DFT results

- In3Al4As4Sb3 (P1), neutral As vacancy (site 3 of 4), 42-atom cell, from the pure elements: r2SCAN (remark: doubtful) E_f 3.0 eV
- Sr2PtAuAl12 (I4/mmm): r²SCAN+SOC (remark: doubtful: it includes the strain energy of another functional's geometry) formation energy from the elements -0.5 eV atom⁻¹
- (001)-oriented YScPd surface (Pnma), 4.2 Å film: HSE06 (remark: doubtful: it includes the strain energy of another functional's geometry) surface formation energy 1.0 J m⁻²
- Hf3AuN (Pm-3m): PET-OMat-S (machine-learned potential) polycrystalline P-wave velocity 4.319 km s⁻¹, polycrystalline transverse sound velocity 2.270 km s⁻¹, elastic Debye temperature θD 293.7 K
- (10-10)-oriented PtNi3 surface (R-3m), 6.8 Å film: LDA electron work function 5.2 eV
- (101)-oriented NbAu4 surface (I4/mmm), 11.4 Å film: SOGGA average DOS within approximately ±0.2 eV of the Fermi level 0.600 states/eV per atom
- RhPtPdSn (Pmmm), neutral Rh-on-Sn antisite, 32-atom cell: r²SCAN+SOC average DOS within approximately ±0.4 eV of the Fermi level 0.913 states/eV per atom
- SrCaAuAl (Amm2), (110) surface, 7.8 Å film: r2SCAN surface formation energy 0.7 J m⁻²
- Y3Pt2Au3 (P31m), neutral native gold interstitial, 24-atom cell, from the pure elements: HSE06 (remark: doubtful: it includes the strain energy of another functional's geometry) E_f 0.1 eV
- (11-20)-oriented ordered LaAs0.5Sb0.5 surface (P63/mmc), 4.4 Å film: r2SCAN calculated lowest direct bandgap 0.982 eV
- ordered CdS0.2Te0.8 (Cm), neutral tellurium on the cadmium site (site 3 of 5), 30-atom cell, from the pure elements: r2SCAN E_f 2.5 eV
- (010)-oriented ordered GaP0.2Sb0.8 surface (Imm2), 10.6 Å film: HSE12 calculated lowest direct bandgap 1.449 eV
- CsHg2TlTe2Se2 (C2): vdW-DF2 (remark: doubtful: it includes the strain energy of another functional's geometry) formation energy from the elements -0.3 eV atom⁻¹
- Nb3Mo3PtAl (R3), neutral platinum vacancy, 32-atom cell, from the pure elements: OFR2 (remark: doubtful: it includes the strain energy of another functional's geometry) E_f 4.3 eV
- (110)-oriented Y5Bi4S surface (I4/m), 6.8 Å film: r2SCAN average DOS within approximately ±0.2 eV of the Fermi level 0.427 states/eV per atom
- ordered RhAsTe0.75Se0.25 (R3): HSE06 Hill shear modulus 90.57 GPa, VRH Young's modulus 223.2 GPa, mixing energy relative to RhAsTe and RhAsSe in the P213 structure 18.66 meV/atom, ν_VRH 0.232, polycrystalline P-wave velocity 5.513 km s⁻¹, polycrystalline transverse sound velocity 3.256 km s⁻¹
- (110)-oriented Hf2MoPtSi2 surface (Pmn21), 9.7 Å film: r²SCAN+rVV10 electron work function 4.3 eV
- Y4TaN5 (I4): PBEsol volume 13 Å³/atom
- beta-niobium hemicarbide, silicon-on-niobium substitution, 1 in 18: r²SCAN+SOC (remark: doubtful: it includes the strain energy of another functional's geometry) ΔE_sub 2.8 eV
- (11-20)-oriented Mg4RhAu2Ag surface (R-3m), 11.3 Å film: PET-MAD-S 1.6 (machine-learned potential) surface formation energy 1.1 J m⁻²
- TiAl2 (I41/amd), molybdenum-on-aluminum substitution (next to 8 Al and 4 Ti), 1 in 16: PBEsol ΔE_sub 0.7 eV
- (110)-oriented Ta5WRu4 surface (P4/mmm), 9.0 Å film: PBEsol surface formation energy 2.5 J m⁻²
- YIr2Si2 (Cmme), tantalum-on-yttrium substitution, 1 in 6: optB88-vdW average DOS within approximately ±0.4 eV of the Fermi level 0.444 states/eV per atom
- K3F2Br (Immm): rev-vdW-DF2 electron effective mass 0.47 m0
- Au6Ag2Ge (Cmmm): HSE06 (remark: doubtful: the cell's symmetry or starting geometry may have kept it from a lower structure) average DOS within approximately ±0.4 eV of the Fermi level 0.288 states/eV per atom
- Sr2GeO4 (strontium orthogermanate) (P21/c), niobium-on-germanium substitution, 1 in 4: rSCAN net spin magnetization integrated over the cell 1 μ_B, maximum site-projected spin moment 0.624 μ_B
- ordered In0.5Al0.5S (C2): mBEEF (remark: doubtful: it includes the strain energy of another functional's geometry) formation energy from the elements -0.9 eV atom⁻¹
- Au6Zn8Sn (R-3), Ni substituting for Zn (6-fold site), 1 in 16: PBEsol average DOS within approximately ±0.4 eV of the Fermi level 0.322 states/eV per atom
- GaSF (Pnnm): HSE06+D3 calculated widest band gap in the vicinity of the Fermi level 4.615 eV, calculated occupied-unoccupied gap 4.615 eV
- (010)-oriented ordered In0.25Al0.75As0.75Sb0.25 surface (Cm), 6.3 Å film: r²SCAN+D3(BJ) CBM depth below vacuum 4.8 eV
- (010)-oriented Hf2Zr2NbN5 surface (Imm2), 9.0 Å film: r2SCAN electron work function 2.2 eV
- (11-20)-oriented NaAcPo2 surface (R-3m), 7.2 Å film: PBEsol CBM depth below vacuum 3.2 eV